Simulation summary

With DFT-r2SCAN, we obtain for Sn₂InMgBa (space group I-4m2) a Ba 5d partial density of states at the Fermi level per eV per Ba atom of 0.35, an In 5s partial density of states at the Fermi level per eV per In atom of 0.11, an In 5p partial density of states at the Fermi level per eV per In atom of 0.24, a Sn 5s partial density of states at the Fermi level per eV per Sn atom of 0.075 and a Sn 5p partial density of states at the Fermi level per eV per Sn atom of 0.43.
Calculations on UMnSe₄ (space group P2/m) with r2SCAN+rVV10 yield a Mn 3d partial density of states at the Fermi level per eV per Mn atom of 0.31, a U 6d partial density of states at the Fermi level per eV per U atom of 0.10, a U 5f partial density of states at the Fermi level per eV per U atom of 0.36 and a Se 4p partial density of states at the Fermi level per eV per Se atom of 0.23.
Calculations on AuScGe (space group P6₃mc) with DFT-r2SCAN yield a Sc 3d partial density of states at the Fermi level per eV per Sc atom of 0.33, an Au 5d partial density of states at the Fermi level per eV per Au atom of 0.027, a Ge 4s partial density of states at the Fermi level per eV per Ge atom of 0.003 and a Ge 4p partial density of states at the Fermi level per eV per Ge atom of 0.036.
Calculations on Rh5Zn4Ga (space group P4/mmm) with DFT-r2SCAN yield a Rh 4d partial density of states at the Fermi level per eV per Rh atom of 0.57, a Zn 3d partial density of states at the Fermi level per eV per Zn atom of 0.020, a Ga 4s partial density of states at the Fermi level per eV per Ga atom of 0.017 and a Ga 4p partial density of states at the Fermi level per eV per Ga atom of 0.14.
With r2SCAN+rVV10, we obtain for Y6Sn2SbTe3 (space group C2/m) a Te 5p partial density of states at the Fermi level per eV per Te atom of 0.046.
With DFT-r2SCAN, we obtain for TaVNiPt (space group Pmmm) a Ta 5d partial density of states at the Fermi level per eV per Ta atom of 0.54, a V 3d partial density of states at the Fermi level per eV per V atom of 1.19, a Ni 3d partial density of states at the Fermi level per eV per Ni atom of 0.51 and a Pt 5d partial density of states at the Fermi level per eV per Pt atom of 0.26.
Calculations on CmIr3P (space group I4mm) with DFT-r2SCAN yield a Cm 6d PDOS at EF (states/eV/Cm atom) of 0.23, a Cm 5f PDOS at EF (states/eV/Cm atom) of 0.11, an Ir 5d partial density of states at the Fermi level per eV per Ir atom of 0.64 and a P 3p partial density of states at the Fermi level per eV per P atom of 0.17.
Calculations on Sn₄Mg₄La₃ (space group Immm) with DFT-r2SCAN yield a La 5d partial density of states at the Fermi level per eV per La atom of 0.80, a La 4f partial density of states at the Fermi level per eV per La atom of 0.079, a Sn 5s partial density of states at the Fermi level per eV per Sn atom of 0.026 and a Sn 5p partial density of states at the Fermi level per eV per Sn atom of 0.16.